Within LAK on r2SCAN geometries, an O atom (bonded to 2 In and 2 Zn; 3.49 Å from the defect) at an O vacancy holding two H (charge 0; as one H on metal and a hydroxyl; the missing O was bonded to 3 In; nearest metals In at 2.0 Å, In at 2.1 Å, In at 2.3 Å, Zn at 3.0 Å and Zn at 3.2 Å) in amorphous InGaZnO4 (a-InGaZnO4) (remark: such values missed their lab check; a learned potential made the glass; it may ionize in a larger cell; includes a lasting rearrangement of the glass; the sign means little, as η is near 1) is found to have an oxygen-17 quadrupolar coupling C_Q of -2.07 MHz.